compound	space group	case	functional	remark	result
AlP	F-43m	substitutional O on the P site at the (111) intrinsic stacking fault, charge state +1	r²SCAN (VASP)	not checked against measurements; uncertain by about 0.005 eV from the potential step across the fault	segregation energy (on the site nearest the fault plane, negative if bound, from the side of the polar fault on which the guest's energy is lower) 0.008 eV; segregation energy (on the lowest site near the fault, negative if bound, from the side of the polar fault on which the guest's energy is lower) -0.033 eV
hydrogen interstitial (H_i) in amorphous In-Sn oxide with In:Sn = 5:1	-	155-atom model no. 5, EF = E_CBM, chemical potential from ½H2	r2SCAN	a learned potential made the glass; the activation energy is too high, to judge by measurements on In-Ga-Zn oxides	lowest formation energy plus long-range migration barrier (charge +1) -0.43 eV
surface of amorphous InGaZnO4, initially clean, on which O atoms at an areal density of 7.7 nm⁻² have each been replaced with 2 Cl	-	1.16 nm² supercell	rev-vdW-DF2//r²SCAN+rVV10	a rebuilt layer, which a real surface needn't reach; one patch of a glass that a learned potential made	shift of the vacuum level from the unmodified surface (against the potential deep in the slab) 1.70 eV
the aqueous cleavage of the Si-Ge bond of SiF3-Ge(SiH3)3 (a cluster model of SiGe) by water	-	3 further explicit waters, in pure water, associative path	LC-ωPBE-D3(BJ)/SMD//B3LYP-D4	this method missed its lab check; ωB97M-V's barriers for Ge and SiGe are far above those from measured etch rates	Gibbs energy barrier at 25 °C (largest rise from the reactants or any minimum reached first) 71.3 kJ/mol; log10 of the Eyring rate per bond in s⁻¹ (25 °C, in pure water) 0.3
alpha-Al2O3	R-3c	C_O–Ge_Al center, charge 0, spin 1/2, about C1 symmetry, nucleus: O with 3 Al at 1.87 to 1.99 Å and 1 Ge at 2.03 Å, 2.76 Å from the atom with the most spin	PBEsol on HSE06 geometries	-	isotropic ¹⁷O hyperfine coupling a -6.05 MHz; axial ¹⁷O hyperfine coupling b (A∥ = a + 2b) -4.01 MHz; quadrupole coupling eQVzz/h of ¹⁷O 2.74 MHz; net spin on the atom (in its Voronoi cell) 0.024 electrons
β-Si3N4	-	Al_Si–Si_N center, nitrogen site having 3 silicon neighbours, mean distance 1.73 Å, excess of spin-up over spin-down worth 0 μB at charge +2 and 1 μB at charge +1	HSE06	it has rearranged away from the named sites; one charge is never the lowest (negative U); such barriers missed their lab check, and real ones can be far lower	Marcus capture barrier (electron capture at charge +2) 0.79 eV; classical capture barrier from the configuration-coordinate curves (hole capture at charge +1) 0.01 eV; Marcus capture barrier (hole capture at charge +1) 0.01 eV
oxygen vacancy near the HfO2/GaN(0001) interface	-	2.1 Å from the N-face GaN (000-1) interface (interface 2) into the amorphous HfO2, bonded to 3 Hf	r2SCAN	one site in one model; shallow levels aren't counted; a lower structure may be missing	stable charge with the Fermi level at the VBM of GaN 2 e; stable charge with the Fermi level at the CBM of GaN 0.00 e
water-induced Si–O bond scission of Si(OH)2F-OH in aqueous medium	-	pure water, 3 explicit water molecules added, via the associative pathway	ωB97M-V/SMD//B3LYP-D4	this method missed its lab check	electronic energy of the third intermediate relative to the separated reactants (adduct) -32.6 kJ/mol; electronic energy of the fourth transition state relative to the separated reactants (Si-O breaks) -21.9 kJ/mol; electronic energy of the product complex relative to the separated reactants -45.6 kJ/mol
interstitial C near the interface of SiO2 on the polar faces of 4H-SiC (model 3)	-	5.0 Å into the amorphous SiO2 from interface 2, the C face, (000-1), of 4H-SiC against SiO2, bonded to 1 O + 1 Si at charge +2, bonded to 1 O + 2 Si at charge -2	HSE06	one site in one model; includes a wider rearrangement of the stack; not converged with the cell's size; this method missed its lab check; includes rebonding	mass-weighted displacement ΔQ between the charge states (+2/0) 7.4 amu^½ Å
the reaction CH3CH* → CH3C* + H* on Ir(100)	-	-	rev-vdW-DF2	this method missed its lab check	activation barrier from the adsorbed reactant 0.19 eV
the reaction CH3CH2I* → CH3CHI* + H* on Rh(111) precovered with 6.0 Cl per nm²	-	1.01 nm² cell	harmonic transition-state theory on rev-vdW-DF2	this method missed its lab check on clean surfaces' barriers; any barrier to entering the layer is left out	log10 of the reaction probability per collision from the gas (300 °C, if the layer doesn't block it) -3.2
reaction ScCp2Cl* + Si* → ScCp2* + SiCl* on Sc/Si-terminated ScSi(010) (axes c < a < b)	-	-	harmonic transition-state theory on optB88-vdW//rev-vdW-DF2	the same calculation in rev-vdW-DF2 missed its lab check on barriers; a bond is so stretched that an adsorbate may be little more than its pieces; no saddle, and the path may rise further	log10 of the backward rate constant in s⁻¹ (300 °C, per site at unit coverages) -0.3
O vacancy with added 2 Cl near the interface of SiO2 on Si(001) (model 2)	-	0.8 angstroms inside the silicon from interface 1	HSE06	one site in one model	net spin moment (charge state +1) 1 μB; largest Hirshfeld spin of one atom, on Si (charge state +1) 0.52 μB
Al-doped ZnTe (F-43m, 2.8×10²⁰ cm⁻³, 1.56% of Zn sites substituted)	-	host at its undoped r2SCAN+rVV10 lattice constants, with regularly spaced neutral dopants	r2SCAN	not checked against measurements	change from spin-orbit coupling in the Fermi level's depth in the band (undoped host with as many electrons in rigid bands) -0.003 eV
clean GaN(10-10) slab	-	surface Ga atom (bonded to H and 3 N; 0.1 Å above the adsorbate-free surface's top heavy atom; one of 2 alike) beside reacted Si2H6 (split into H4Si2 (on N) and 2 × H (on Ga)), at a coverage of 1.01/nm²	PBEsol ΔSCF on r²SCAN+rVV10 geometries	its lab check passed, but had no case like this; its calibration, in a metal, may not carry over; other products may be lower	core-level Ga 2p3/2 binding energy (from the vacuum level of the adsorbate-free surface, calibrated to one measured line) 1121.82 eV
zincblende ZnTe	-	H_i center, net magnetization 1 μB (q = 0), 0 μB (q = -1)	r2SCAN	one charge is never the lowest (negative U); one vibration describes it poorly; such values missed their lab check	effective phonon energy (charge 0, along the 0/-1 configuration coordinate) 17 meV; Huang Rhys factor (charge -1, from the geometry of charge 0) 79; effective phonon energy (charge -1, along the 0/-1 configuration coordinate) 20 meV